the reaction CHNH* → CH* + NH* on Mo(111) by harmonic transition-state theory on rev-vdW-DF2 (remark: this method missed its lab check on barriers) => base-10 logarithm of the forward reaction rate constant in s⁻¹ at 200 °C 9.2, base-10 logarithm of the forward reaction rate constant in s⁻¹ at 300 °C 9.9, base-10 logarithm of the forward reaction rate constant in s⁻¹ at 400 °C 10.4, log10(k_rev/s⁻¹) at 300 °C, per site at unit coverages 1.7
the reaction Al(hfac)(CH3)* → Al(CH3)* + hfac* on Rh(211), hfac: hexafluoroacetylacetonate by harmonic transition-state theory on r2SCAN+rVV10//rev-vdW-DF2 (remark: the same calculation in rev-vdW-DF2 missed its lab check on barriers; the slab's lower magnetic state isn't used) => base-10 logarithm of the forward reaction rate constant in s⁻¹ at 200 °C -1.4, base-10 logarithm of the forward reaction rate constant in s⁻¹ at 300 °C 1.3, base-10 logarithm of the forward reaction rate constant in s⁻¹ at 400 °C 3.2, log10(k_rev/s⁻¹) at 300 °C, per site at unit coverages 6.9
CH3C(C)C(CH2)O* → CH3C(C)C(CH)O* + H* on Ru(0001) by harmonic transition-state theory on r2SCAN+rVV10//rev-vdW-DF2 (remark: the same calculation in rev-vdW-DF2 missed its lab check on barriers) => base-10 logarithm of the forward reaction rate constant in s⁻¹ at 200 °C 6.4, base-10 logarithm of the forward reaction rate constant in s⁻¹ at 300 °C 7.6, base-10 logarithm of the forward reaction rate constant in s⁻¹ at 400 °C 8.5, log10(k_rev/s⁻¹) at 300 °C, per site at unit coverages 6.2
CH3CH(CH2)OH* → CH3C(CH2)OH* + H* on Ir(111) by harmonic transition-state theory on optB88-vdW//rev-vdW-DF2 (remark: the same calculation in rev-vdW-DF2 missed its lab check on barriers) => base-10 logarithm of the forward reaction rate constant in s⁻¹ at 200 °C 9.9, base-10 logarithm of the forward reaction rate constant in s⁻¹ at 300 °C 10.5, base-10 logarithm of the forward reaction rate constant in s⁻¹ at 400 °C 11.0, log10(k_rev/s⁻¹) at 300 °C, per site at unit coverages 7.8